Calculations on tetragonal La2Pd4ZnGe3 in P-4m2, #115 with r2SCAN meta-GGA yield a 3d-projected electron count per Zn site in the occupied bands of 10, a DOS-weighted average of E − EF over occupied Zn 3d states of -7.52 eV, a 4s-projected electron count per Ge site in the occupied bands of 1.4, a DOS-weighted average of E − EF over occupied Ge 4s states of -8.88 eV, a 4p-projected electron count per Ge site in the occupied bands of 2.9 and a DOS-weighted average of E − EF over occupied Ge 4p states of -2.98 eV.